Sc2NbZn (space group P4/mmm), (110) surface, 4.3 Å film by rVV10 (remark: doubtful: it includes the strain energy of another functional's geometry) -> E_surf 1.38 J m-2
orthorhombic K2PtAs2 (space group Cmcm, No. 63) by r2SCAN+D3(BJ)-ATM -> mean atomic volume 27.4 Å³/atom
PbFCl-type calcium hydride chloride (space group P4/nmm, No. 129), selenium at the chlorine position, 1 out of 16 by AM05 -> total spin moment ms of the cell 1 μB, maximum site-projected spin moment 0.600 μB
NaOsO3 (space group Pnma), (100) surface, 5.4 Å film by MACE-MPA-0 (machine-learned potential) -> E_surf 0.93 J m-2
hexagonal Mg4In3 (space group P6_3/m, No. 176), (0001) facet, 7.9-Å-thick slab by DFT-PBEsol -> E_surf 0.49 J m-2
orthorhombic Sr2Rh3Sb4 (space group Fmmm, No. 69) by DFT-PBEsol (remark: without LO-TO splitting) -> ω_max(Γ) 229 cm⁻¹
hexagonal HfCoAl (space group P-62m, No. 189), (10-10) facet, 5.9-Å-thick slab by BLYP (remark: doubtful: it includes the strain energy of another functional's geometry) -> E_surf 1.69 J m-2
tetragonal Ga4NPAs2 (space group I-42m, No. 121), (100) facet, 8.0-Å-thick slab by DFT-HSE06 (remark: doubtful: the run may have ended in a false, metastable or unconverged electronic or spin state) -> workfunction 4.74 eV
Mg2SnSiN4 (space group P21) by DFT-HSE06 -> lattice constant a 5.613 Å, b 5.132 Å, length of lattice vector c 6.701 Å
tetragonal Ta2Ru3IrAl2 (space group P4mm, No. 99), neutral antisite tantalum on the aluminum sublattice (next to 8 Ru), 32 atoms per supercell, pure elements as reference by DFT-HSE06 (remark: doubtful: it includes the strain energy of another functional's geometry) -> formation enthalpy 1.44 eV
IrRh2NiAl4 (space group R-3m), (10-10) surface, 6.0 Å film by r2SCAN+rVV10 -> workfunction 4.51 eV
monoclinic Zr4AsSe2S3 (space group C2/m, No. 12) by TM -> density of states within about 0.4 eV of the Fermi energy 0.420 states/eV per atom
tetragonal ScAsS (space group P4/nmm, No. 129), (100) facet, 7.3-Å-thick slab by DFT (LDA) -> ionisation energy 5.18 eV
MgLaZn2In (space group I-4m2), neutral La-on-In antisite, 25-atom cell, from the pure elements by PET-MAD-S 1.6 (machine-learned potential) -> formation enthalpy 1.88 eV
orthorhombic Sc3HfZr2Ru3Ir3 (space group Imm2, No. 44) by DFT-r2SCAN -> bulk modulus K 190 GPa
monoclinic LaY3Ni4O10 (space group Pm, No. 6) by DFT-HSE06 -> calculated Eg 3.34 eV